Q: What does PBEsol on HSE06 geometries give for a Zn_Al-H_i pair in α-Al2O3 (charge +1, spin 1/2, about C1 symmetry, nucleus: Al with 6 O at 1.83 to 2.11 Å, 1.98 Å from the atom with the most spin)?
A: The quadrupole coupling eQVzz/h of ²⁷Al is 5.84 MHz and the net spin on the atom (in its Voronoi cell) is -0.004 electrons.

Q: What does HSE06 hybrid DFT give for the Y_Al defect in wurtzite AlN (charge +1, spin 1/2, about Cs symmetry, nucleus: Al with 4 N at 1.87 to 1.90 Å, 4.53 Å from the atom with the most spin, mean of 2 alike)?
A: The quadrupole coupling eQVzz/h of ²⁷Al is -2.77 MHz, the field-gradient asymmetry η is 0.48, the net spin on the atom (in its Voronoi cell) is 0.005 electrons, the net p spin on the atom (in its PAW sphere) is 0.004 electrons and the net d spin on the atom (in its PAW sphere) is 0.002 electrons.